Calculated properties

- ZrPtSe2Te2 in P-3m1, Cr substituting for Pt, 1 in 4: PBEsol+DMFT largest lasting moment of a d shell in the paramagnet 3.224 μB, largest instantaneous moment of a d shell 3.455 μB
- Ti5Co(10-10) in P6_3/mmc, No. 194, slab thickness = 4.7 Å: PBEsol+DMFT largest lasting moment of a d shell in the paramagnet 0.339 μB, largest instantaneous moment of a d shell 1.696 μB, mass enhancement of the quasiparticles 1.270
- K2VBr6, (111) film, about 12 Å thick (on the ordered crystal's own axes): PBEsol+DMFT largest lasting moment of a d shell in the paramagnet 1.106 μB, largest instantaneous moment of a d shell 1.744 μB
- orthorhombic MnCoGe: PBEsol+DMFT largest lasting moment of a d shell in the paramagnet 3.254 μB, largest instantaneous moment of a d shell 3.465 μB
- Y2Ni2Cu3 in C2/m, No. 12: PBEsol+DMFT largest lasting moment of a d shell in the paramagnet 0.064 μB, largest instantaneous moment of a d shell 0.992 μB, mass enhancement of the quasiparticles 1.159
- CsFe2Se3(1 1 0) in Cmcm, No. 63, slab thickness = 14.8 Å: PBEsol+DMFT largest lasting moment of a d shell in the paramagnet 1.187 μB, largest instantaneous moment of a d shell 2.096 μB
- AgFeS2O8 in C2/m, No. 12, neutral O_i center, 36-atom supercell: PBEsol+DMFT (remark: not the ground state) largest lasting moment of a d shell in the paramagnet 4.740 μB, largest instantaneous moment of a d shell 4.765 μB
- FeCo5 in P4/mmm, No. 123: PBEsol+DMFT largest lasting moment of a d shell in the paramagnet 1.621 μB, largest instantaneous moment of a d shell 2.329 μB, mass enhancement of the quasiparticles 2.314